| Formula | Space group | Functional | Result |
|---|---|---|---|
| BaRhIn3Sn | Pmma | r²SCAN | E_form -0.5 eV/atom |
| Y3CuAl3Si2 | P-62m | GGA-PBEsol | phonon-limited resistivity along the most conductive direction at 300 K 31.46 uOhm cm; ρ_max/ρ_min over crystal directions 1.64; phonon-limited electrical resistivity at 77 K from the Ziman formula 4.25 uOhm cm; phonon-limited TCR at 300 K 0.385 % per K; electron momentum relaxation time at 300 K (Drude model) 11.5 fs; Drude plasma frequency ω_p from PBEsol 3.43 eV |
| beta-Ag2MoO4 | - | r²SCAN | shear modulus 11 GPa; Young's modulus E 32 GPa |
| Ti(SeO3)2 | P21/c | r²SCAN | E_form -1.6 eV/atom |